crystal; symmetry; case; method; remark; result
HfTa4W5; P4/mmm; +3.6% shear strain between [100] and [001]; AM05; -; density of states within about 0.2 eV of the Fermi level 0.898 states/eV per atom
SrPd₂Sn₂; P4/nmm; -; HISS; -; density of states within about 0.2 eV of the Fermi level 0.380 states/eV per atom
Pb₃Ni₂S₅; Cmmm; -; BEEF-vdW; -; density of states within about 0.2 eV of the Fermi level 0.610 states/eV per atom
Mo₃Ru₃AgAl; Pmm2; sheared by +4.5% between the [010] and [001] axes; DFT-PBEsol; -; "density of states within about 0.2 eV of the Fermi level 0.947 states/eV per atom; energy relative to the unstrained cell 4.398 meV/atom; shear stress 2.120 GPa"
LaPd₂; Fd3̄m; -; TPSS; -; density of states within about 0.2 eV of the Fermi level 0.474 states/eV per atom
InBi; P6̄m2; +1% strain applied along the [0001] axis; r2SCAN+D3(BJ); doubtful: the k-mesh, or the interpolation on it, may be too coarse; "density of states within about 0.2 eV of the Fermi level 0.501 states/eV per atom; energy relative to the unstrained cell -0.997 meV/atom; uniaxial stress, positive in tension 0.725 GPa"
TiPtTe4; P2/m; at 2 GPa; r2SCAN+D3(BJ); -; density of states within about 0.2 eV of the Fermi level 0.523 states/eV per atom
CoAu₅In₂Bi₂; P3m1; P = 2 GPa; DFT-PBEsol; doubtful; density of states within about 0.2 eV of the Fermi level 0.475 states/eV per atom
Ti₃Co₂Cu₂; I4/mmm; -; r2SCAN+rVV10; -; "density of states within about 0.2 eV of the Fermi level 0.686 states/eV per atom; spin polarisation near the Fermi level -29.18 %; largest spin moment on one atom 1.235 μB"
Ca2Pd2Sn3Pb; Cm; -; DFT (LDA); -; density of states within about 0.2 eV of the Fermi level 0.377 states/eV per atom
CoPt₇; Fm3̄m; (001) biaxial strain, ε_∥ = +2%, ε_⊥ = 0; DFT-HSE06; doubtful; "density of states within about 0.2 eV of the Fermi level 0.521 states/eV per atom; energy relative to the unstrained cell 19.04 meV/atom; mean in-plane stress, positive in tension 9.657 GPa"
Al5N2P2Bi; I-4m2; -; DFT-PBEsol; doubtful; density of states within about 0.2 eV of the Fermi level 0.277 states/eV per atom